a single In adatom at a close-packed step of Au(100) by transition-state theory on RPBE with r²SCAN+rVV10's prefactor (remark: the same calculation in r2SCAN+rVV10 missed its lab check on barriers) => step-edge diffusion hop rate per path along the lower side of the step at 25 °C 8e+08 s⁻¹, step-edge diffusion hop rate per path along the lower side of the step at 100 °C 4.1e+09 s⁻¹, step-edge diffusion hop rate per path along the lower side of the step at 250 °C 2.7e+10 s⁻¹, step-edge diffusion hop rate per path along the lower side of the step at 400 °C 7.5e+10 s⁻¹
lone Au adatom at a step of W(110) whose edge runs along a close-packed row by transition-state theory on PBEsol with r²SCAN+rVV10's prefactor (remark: the same calculation in r2SCAN+rVV10 missed its lab check on barriers) => step-edge diffusion hop rate per path along the lower side of the step at 25 °C 2.1e+07 s⁻¹, step-edge diffusion hop rate per path along the lower side of the step at 100 °C 1.9e+08 s⁻¹, step-edge diffusion hop rate per path along the lower side of the step at 250 °C 2.3e+09 s⁻¹, step-edge diffusion hop rate per path along the lower side of the step at 400 °C 9e+09 s⁻¹
single Ti atom adsorbed at the B step edge (triangular microfacet) of Mg(0001) by transition-state theory on r²SCAN+rVV10 (remark: this method missed its lab check on barriers; the adatom is metastable, as it's lower once it enters or rearranges the surface; only a scale, as the barrier is under 3 kT) => step-edge diffusion hop rate per path along the lower side of the step at 400 °C 1.6e+11 s⁻¹
a single Ru adatom at a close-packed step of Pt(100) by transition-state theory on r²SCAN+rVV10 (remark: this method missed its lab check on barriers) => step-edge diffusion hop rate per path along the lower side of the step at 25 °C 0.043 s⁻¹, step-edge diffusion hop rate per path along the lower side of the step at 100 °C 29 s⁻¹, step-edge diffusion hop rate per path along the lower side of the step at 250 °C 48000 s⁻¹, step-edge diffusion hop rate per path along the lower side of the step at 400 °C 2.9e+06 s⁻¹
lone Ni adatom at a step of Cu(100) whose edge runs along a close-packed row by transition-state theory on r²SCAN+rVV10 (remark: this method missed its lab check on barriers) => step-edge diffusion hop rate per path along the lower side of the step at 25 °C 410000 s⁻¹, step-edge diffusion hop rate per path along the lower side of the step at 100 °C 1.1e+07 s⁻¹, step-edge diffusion hop rate per path along the lower side of the step at 250 °C 4.7e+08 s⁻¹, step-edge diffusion hop rate per path along the lower side of the step at 400 °C 3.8e+09 s⁻¹
single Zn atom adsorbed at the B step edge (triangular microfacet) of Hf(0001) by transition-state theory on RPBE with PBEsol's prefactor (remark: the same calculation in r2SCAN+rVV10 missed its lab check on barriers; the program warned about an electronic state) => step-edge diffusion hop rate per path along the lower side of the step at 25 °C 260000 s⁻¹, step-edge diffusion hop rate per path along the lower side of the step at 100 °C 6.2e+06 s⁻¹, step-edge diffusion hop rate per path along the lower side of the step at 250 °C 2.3e+08 s⁻¹, step-edge diffusion hop rate per path along the lower side of the step at 400 °C 1.7e+09 s⁻¹